Simulation summary

Crystal, Space group, Case, Theory, Remark, Computed band gap [eV]
In2SnTe4, I-4, -, hybrid DFT (HSE06), -, 0.70
Ga7AlAs8, F-43m, -, DD-r2SCANH with spin-orbit coupling, -, 1.39
Y2RhSi2, C2/m, -, DFT (r2SCAN), -, 0.00
LiTa3O8, Cmmm, -, hybrid DFT (HSE06), -, 4.25
Mg8Zn7SnSi16As32, I-4, -, r2SCANh, -, 0.34
orthorhombic Bi2SiO5, Cmc2_1, -, G0W0 with spin-orbit coupling, -, 4.15
Nd2ZnPtO6, P2_1/c, -, hybrid DFT (HSE06), 4f levels left out, 3.45
YMg10Ag2, Fmmm, -, DFT (r2SCAN), -, 0.00
CuTiF6, P-1, -, hybrid DFT (HSE06), -, 4.69
ordered Mg0.5Hg0.5Se0.5S0.5, R3m, start: r²SCAN, GW (G₀W₀@r2SCAN), -, 1.48
Sr3B2S6, C2/c, -, G0W0 with spin-orbit coupling, -, 4.20
Ca4Ta6O19, I23, -, DD-r2SCANH with spin-orbit coupling, -, 5.42